Within rev-vdW-DF2, the surface reaction CF3C(O)CHC(CF)O_ads → CC(O)CHC(CF3)O_ads + F_ads on single-crystal Ru(0001) (remark: this method missed its lab check) is found to have an activation energy from the adsorbed reactant of 0.48 eV.

Mo(110): cyclo[C(CH2CH3)CH2CH2CH2CH2CH2]* → cyclo[C(CH2CH3)CH2CH2CH2CH2CH]* + H* was studied in optB88-vdW//rev-vdW-DF2 (remark: the same calculation in rev-vdW-DF2 missed its lab check), where its activation energy from the adsorbed reactant equals 0.21 eV.